First-principles data

formula, case, theory, remark, "Ea,fwd (from the adjacent pre-TS minimum) [eV]", barrier of the reverse reaction from the nearest minimum on the product side of the transition state [eV]
dissociation step *CCCHCCC → *CHCCC + *C2 on the (321) facet of Mo, -, non-spin-polarized r²SCAN+rVV10//rev-vdW-DF2 in VASP, the same calculation in rev-vdW-DF2 missed its lab check; these minima needn't be the lowest, 0.410, 1.006
the reaction CH3CHCHC* → CH2CHCHC* + H* on Ir(211), -, non-spin-polarized r²SCAN+rVV10//rev-vdW-DF2, the same calculation in rev-vdW-DF2 missed its lab check; these minima needn't be the lowest, 0.435, 0.874
surface reaction AlH(CH₂CHCH₂)(ads) → AlH(ads) + CH₂CHCH₂(ads) on RhAl(110), -, non-spin-polarized r²SCAN+rVV10//rev-vdW-DF2 in VASP, the same calculation in rev-vdW-DF2 missed its lab check; these minima needn't be the lowest, 0.777, 0.434
reaction SiH2N(C(CH3)(NCH3))(CH3)* → Me-amd* + SiH2* on CoSi(100), "Me-amd: N,N'-dimethylacetamidinate", non-spin-polarized r²SCAN+rVV10//rev-vdW-DF2, the same calculation in rev-vdW-DF2 missed its lab check; these minima needn't be the lowest, 0.094, 0.159
the reaction SiN(C(CH3)(NCH3))(CH3)* → Me-amd* + Si* on NiSi(111), "Me-amd: N,N'-dimethylacetamidinate", non-spin-polarized r²SCAN+rVV10//rev-vdW-DF2, the same calculation in rev-vdW-DF2 missed its lab check; these minima needn't be the lowest, 0.384, 0.492
splitting of CH₃N* into CH₂N* and H* on the RuAl(100) facet, -, non-spin-polarized r²SCAN+rVV10//rev-vdW-DF2 in VASP, the same calculation in rev-vdW-DF2 missed its lab check; these minima needn't be the lowest, 0.708, 0.248
the reaction RuO4* → RuO3* + O* on Ru(10-15), -, non-spin-polarized r²SCAN+rVV10//rev-vdW-DF2, the same calculation in rev-vdW-DF2 missed its lab check; these minima needn't be the lowest, 0.103, 0.189
the reaction cyclo[CCHCHCHCH]* → cyclo[CCCHCHCH]* + H* on Al3Ta(110), -, non-spin-polarized r²SCAN+rVV10//rev-vdW-DF2 in VASP, the same calculation in rev-vdW-DF2 missed its lab check; these minima needn't be the lowest, 1.230, 0.275
splitting of Al(C₂H₅)₃Cl* into Al(C₂H₅)₃* and Cl* on the IrAl(110) facet, -, non-spin-polarized r²SCAN+rVV10//rev-vdW-DF2 in VASP, the same calculation in rev-vdW-DF2 missed its lab check; these minima needn't be the lowest, 0.184, 0.018
splitting of AlCl₂* into AlCl* and Cl* on the NiAl(110) facet, -, non-spin-polarized r²SCAN+rVV10//rev-vdW-DF2 in VASP, the same calculation in rev-vdW-DF2 missed its lab check; these minima needn't be the lowest, 0.425, 0.014
reaction COH* → OH* + C* on IrSi(011), -, non-spin-polarized r²SCAN+rVV10//rev-vdW-DF2 in VASP, the same calculation in rev-vdW-DF2 missed its lab check; these minima needn't be the lowest, 1.034, 1.148
reaction Mo(C6H6)* → Mo(cyclo[CCHCHCHCHCH])* + H* on tetragonal MoSi2(112), -, non-spin-polarized r²SCAN+rVV10//rev-vdW-DF2, the same calculation in rev-vdW-DF2 missed its lab check; these minima needn't be the lowest, 2.024, 0.956
reaction Mo(NH2)(OH)* + H* → Mo(NH2)* + H2O* on β-Mo2N(001), -, non-spin-polarized r²SCAN+rVV10//rev-vdW-DF2, the same calculation in rev-vdW-DF2 missed its lab check; these minima needn't be the lowest, 1.426, 0.573
the reaction BHN(CH3)2* → N(CH3)2* + BH* on W(110), -, non-spin-polarized r²SCAN+rVV10//rev-vdW-DF2, the same calculation in rev-vdW-DF2 missed its lab check; these minima needn't be the lowest, 1.067, 1.027
reaction SiH3Cl* → SiH2Cl* + H* on tetragonal WSi2(112), -, non-spin-polarized r²SCAN+rVV10//rev-vdW-DF2, the same calculation in rev-vdW-DF2 missed its lab check; these minima needn't be the lowest, 0.247, 0.822
the reaction C2H5* → CH3* + CH2* on NbSi2(10-12), -, non-spin-polarized r²SCAN+rVV10//rev-vdW-DF2 in VASP, the same calculation in rev-vdW-DF2 missed its lab check; these minima needn't be the lowest, 1.882, 0.661
the reaction C2* → 2 C* on CoAl(110), -, non-spin-polarized r²SCAN+rVV10//rev-vdW-DF2 in VASP, the same calculation in rev-vdW-DF2 missed its lab check; these minima needn't be the lowest, 0.769, 0.556
reaction cyclo[CH(SiCl2)CHCHCHCH]* → cyclo[CH(SiCl)CHCHCHCH]* + Cl* on CoSi2(111), -, non-spin-polarized r²SCAN+rVV10//rev-vdW-DF2 in VASP, the same calculation in rev-vdW-DF2 missed its lab check; these minima needn't be the lowest, 0.280, 0.396
splitting of ScBr₃* into ScBr₂* and Br* on the Al₃Sc(111) facet, -, non-spin-polarized r²SCAN+rVV10//rev-vdW-DF2, the same calculation in rev-vdW-DF2 missed its lab check; these minima needn't be the lowest, 0.823, 0.103
reaction chd* → cyclo[CH2CHCHCHCHCH]* + H* on TiN(100), "chd: 1,3-cyclohexadiene", non-spin-polarized r²SCAN+rVV10//rev-vdW-DF2 in VASP, the same calculation in rev-vdW-DF2 missed its lab check; these minima needn't be the lowest, 1.036, 0.346
splitting of CH₂* into CH* and H* on the Al₃Ti(110) facet, -, non-spin-polarized r²SCAN+rVV10//rev-vdW-DF2 in VASP, the same calculation in rev-vdW-DF2 missed its lab check; these minima needn't be the lowest, 0.679, 0.308
the reaction (CH3)2NNH2* → N(CH3)2* + NH2* on Rh(111), -, non-spin-polarized r²SCAN+rVV10//rev-vdW-DF2, the same calculation in rev-vdW-DF2 missed its lab check; these minima needn't be the lowest, 0.485, 1.601
reaction CuI* + Al* → AlI* + Cu* on Cu(111), -, non-spin-polarized r²SCAN+rVV10//rev-vdW-DF2, the same calculation in rev-vdW-DF2 missed its lab check; these minima needn't be the lowest, 0.437, 0.037
reaction CH3N* → CH3* + N* on C49-TiSi2(021), -, non-spin-polarized r²SCAN+rVV10//rev-vdW-DF2 in VASP, the same calculation in rev-vdW-DF2 missed its lab check; these minima needn't be the lowest, 1.427, 2.342